Within PBEsol, monoclinic Ba2La2Cu2Se3S3 (Pm, no. 6) (+4.5% (001) biaxial strain, out-of-plane dimension fixed) is found to have a CBM effective mass of 0.63 m0. tetragonal Ag2ZnSiTe4 (I-4, no. 82) was studied in optB88-vdW+U, where its CBM effective mass equals 0.06 m0. Within r2SCAN, monoclinic Cd3Zn3S2Se4 (Pm, no. 6) ((001) biaxial strain, ε = -0.8%) is found to have a CBM effective mass of 0.13 m0. Within GLLB-SC, tetragonal ordered Cd0.5Zn0.5Te (P-4m2, no. 115) (+3% [110] uniaxial strain, lateral dimensions fixed) is found to have a CBM effective mass of 0.08 m0. rhombohedral ordered Sn0.5Si0.5O2 (R3m, no. 160) was studied in OFR2, where its CBM effective mass equals 0.55 m0. Within r2SCAN, rhombohedral CaMgPH (R-3m, no. 166) is found to have a CBM effective mass of 0.51 m0. monoclinic InGaAl8As4P6 (Pm, no. 6) (+1.5% (001) biaxial strain, out-of-plane dimension fixed) was studied in r2SCAN (remark: doubtful), where its CBM effective mass equals 0.34 m0. monoclinic C10H6O6 (C2/c, no. 15) (pressure: 1.5 GPa) was studied in r²SCAN+rVV10, where its CBM effective mass equals 2.60 m0. orthorhombic ordered CdS0.25Se0.75 (Pmm2, no. 25) was studied in HSE06, where its CBM effective mass equals 0.12 m0. Within SCAN+rVV10, C2H6Mg (P21/c) (on the lattice of C2H6Zn) is found to have a CBM effective mass of 0.54 m0. tetragonal MgSn2Zn3O6 (P4mm, no. 99) was studied in rev-vdW-DF2, where its CBM effective mass equals 0.30 m0. trigonal PbZn7O8 (P3m1, no. 156) ((0001) biaxial strain, ε = +4.5%) was studied in r2SCAN, where its CBM effective mass equals 0.54 m0.